First-principles data

* pristine GaAs (110) facet, Ti atom (in C6H18N3Ti; bonded to 3 N, and to As of the surface) of the adsorbed product of the step Ti(NMe2)4 → Ti(NMe2)3* + NMe2*, coverage = 0.74/nm2: r2SCAN ΔSCF on r2SCAN+rVV10 geometries (remark: not checked against measurements; the product may have lower forms; less sure for a transition metal in a compound) initial-state part of the Ti 2p3/2 shift (relative to Ti bonded to 4 N in gaseous Ti(NMe2)4) 2.42 eV